Calculated properties

- FeNi₉Ge₂ (iron nickel germanide) (space group P4/mmm): r²SCAN single-crystal elastic constant C11 311 GPa, single-crystal elastic constant C12 159 GPa, single-crystal elastic constant C13 165 GPa, single-crystal elastic constant C33 303 GPa, single-crystal elastic constant C44 126 GPa, single-crystal elastic constant C66 125 GPa
- HfRuP (hafnium ruthenium phosphide) (space group P6̄2m): r²SCAN ρλ product along the least favorable axis 34.0 ×10⁻¹⁶ Ω m²
- P1 Sb1 Sr2 Zn1 (space group Cmc2₁): HSE06 calculated energy band gap 0.67 eV
- HgCrBr3 (space group R-3): r²SCAN+SOC magnetocrystalline anisotropy energy per unit volume 0.049 MJ/m³, magnetocrystalline energy 0.047 meV per magnetic atom, spin magnetization 0.23 T
- Rb₂ZnSe₂ (rubidium zinc selenide) (space group Ibam): r²SCAN+rVV10 c-axis electron effective mass 0.24 mₑ, conduction-band effective mass along a 0.26 mₑ, electron effective mass along b 0.27 mₑ
- YbAuBi intermetallic (space group P6₃mc): r²SCAN+rVV10 single-crystal elastic constant C11 100 GPa, single-crystal elastic constant C12 82.5 GPa, single-crystal elastic constant C13 41.0 GPa, single-crystal elastic constant C33 71.2 GPa, single-crystal elastic constant C44 32.7 GPa
- InAl₄Te₇ (indium aluminum telluride) (space group Pmn2₁): r²SCAN+rVV10 electron effective mass for density of states calculations 2.7 mₑ, CB effective density of states at 300 K 1.1e+20 per cm³, E(next same-spin CB) − E(lowest CB) 0.00 eV, effective mass of holes 3.2 mₑ, hole density-of-states effective mass 3.9 mₑ, N_v at 300 K 1.9e+20 per cm³
- FeCo₂AuN (iron cobalt gold nitride) (space group P4/mmm): r²SCAN interband imaginary permittivity ε″ at 0.5 eV 39, interband imaginary permittivity ε″ at 0.75 eV 37, interband imaginary permittivity ε″ at 1 eV 28, interband imaginary permittivity ε″ at 1.25 eV 22, interband imaginary permittivity ε″ at 1.5 eV 19, interband imaginary permittivity ε″ at 2 eV 19
- Cs₃Bi₂NpS₆ (cesium bismuth neptunium sulfide) (space group C2/m): r²SCAN+rVV10 average electron effective mass 0.78 mₑ
- Eu₂DyNbO₆ (europium dysprosium niobium oxide) (space group I4/m): r²SCAN volume 14.0 Å³ per atom
- LaMgAl₃ intermetallic (space group I4̄m2): r²SCAN absolute value of eQV_zz/h at the magnesium nucleus 5.75 MHz, highest pure quadrupole resonance frequency of magnesium 1.73 MHz
- MgZr₄O₉ (magnesium zirconium oxide) (space group C2/m): r²SCAN bulk modulus 169 GPa